DFT results

Ag2PbCl4 [#12] was studied in WC, where its bulk modulus equals 28 GPa.
K2CaZn2Te4 [#12] was studied in MACE-MPA-0 (machine-learned potential), where its bulk modulus equals 18 GPa.
Within DFT-LDA, ordered ZnSe0.5S0.25Te0.25 [#6] is found to have a bulk modulus of 26 GPa.
Within DFT (PBEsol), AuAgF6 [#149] is found to have a bulk modulus of 40 GPa.
LuLiSSe [#166] was studied in DFT (PBEsol), where its bulk modulus equals 57 GPa.
Within EAM (force field), TiAgAl [P63/mmc] (remark: doubtful: it relaxed to a cell whose proportions differ from the given one's by over 8%) is found to have a bulk modulus of 97 GPa.
Cs2HgSnS4 [C2] was studied in DFT (PBEsol), where its bulk modulus equals 24 GPa.
ordered Ga0.5Al0.5N [#160] was studied in PET-OMAD-S (machine-learned potential), where its bulk modulus equals 188 GPa.
Within MACE-MPA-0 (machine-learned potential), Pd2AuIn [P4/mmm] is found to have a bulk modulus of 133 GPa.
Within DFT (PBEsol), MgZrRu4 [#216] is found to have a bulk modulus of 215 GPa.
Within SevenNet-0 (machine-learned potential), YRhSe [F-43m] is found to have a bulk modulus of 101 GPa.
Within PET-OMat-S+D3(BJ) (machine-learned potential), Al3GaSe8 [P1] is found to have a bulk modulus of 23 GPa.
Within DFT (PBEsol), ordered Cs0.25K0.25Rb0.5LiTe [#107] is found to have a bulk modulus of 19 GPa.
Within PET-OMat-S+D3(BJ) (machine-learned potential), Li3Zr3PdPt2Ga3 [#44] is found to have a bulk modulus of 135 GPa.
GaGeO3 [P-31m] was studied in PET-OMat-S (machine-learned potential), where its bulk modulus equals 112 GPa.
Within DFT (PBEsol), Sr4PN3 [#8] is found to have a bulk modulus of 34 GPa.